DFT results

ordered Zn0.25Cd0.75S0.25Se0.25Te0.5 (space group Cm, No. 8) was studied in r2SCAN+D3(BJ) (remark: doubtful: it includes the strain energy of another functional's geometry), where its Cd4SSeTe2–Zn4SSeTe2 mixing energy (I-42m endmembers as reference) equals 3.547 meV/atom.